Computed values

compound; symmetry; system; method; result
YSeF; P4/nmm, tetragonal; -; HSE06; "calculated largest gap near EF 1.869 eV; calculated HOMO-LUMO gap 1.869 eV"
Cu4Al; I4/m; -; PET-OMat-S (machine-learned potential); ΔEf -0.2 eV/atom
CaLaPdCu; F-43m, cubic; neutral Ca-site vacancy, calculated in a cell of 32 atoms; r2SCAN+SOC; N(E) within ~0.4 eV of EF 0.635 states/eV per atom
LaGe3; R-3m, rhombohedral; -; LDA; N(E) within ~0.4 eV of EF 0.408 states/eV per atom
IrRh8(001) surface; I4/mmm, tetragonal; slab thickness = 5.7 Å; r2SCAN+D3(BJ)+SOC; N(E) within ~0.2 eV of EF 1.417 states/eV per atom
CrAsSe; P213, cubic; neutral H interstitial, calculated in a cell of 24 atoms; N12-SX; "calculated largest gap near EF 1.775 eV; calculated HOMO-LUMO gap 1.775 eV; M_tot per cell 23 μ_B; largest single-site spin moment (m_max) 2.904 μ_B"
YIr4Ga6(001) surface; I-42m, tetragonal; slab thickness = 13.8 Å; rev-vdW-DF2; calculated bandgap energy 0.0 eV
Zr2VN2; C2/m; (110) surface, 8.2 Å film; MS-PBEl; calculated bandgap energy 0.0 eV